r2SCAN run on amorphous In-Ga-Zn oxide (In:Ga:Zn = 2:1:1), Zn atom (bonded to 5 O; 2.46 Å from the defect) at interstitial H (charge +1; as a hydroxyl; nearest metals Ga at 2.3 Å, Zn at 2.5 Å, In at 2.7 Å, Ga at 2.7 Å and Zn at 2.8 Å) (remark: not checked against measurements; a learned potential made the glass; without the cell's charged background, about 0.2 eV higher per unit of positive charge; with the core hole its sign may differ) finished: initial-state contribution to the Zn 1s binding energy shift from the average over Zn atoms in the defect-free film = 0.41 eV, Zn 1s binding energy shift in the initial-state approximation, relative to the same atom without the defect = 0.38 eV
r2SCAN run on amorphous W2C with one added W atom, initial guess: largest voids, structure relaxed, mean across sites (remark: this method missed its lab check; a learned potential made the glass; the glass settled further at some sites; a lower path may be missing; some hops don't start from their lowest state; single hops understate the barrier to diffusion) finished: lowest hopping barrier (single jump) = 1.95 eV, solution energy at the transition state of the lowest-barrier hop (bulk W reference) = 3.06 eV